Calculated properties

At the DFT (PBEsol) level, the (11-20) facet of hexagonal LiBC in P6_3/mmc (6.9 Å thick film) shows an E_vac − E_CBM of 3.42 eV.
According to DFT-LDA, the (100) facet of tetragonal YCoSb2 in P4/nmm (8.5 Å thick film) has a work function of 4.20 eV.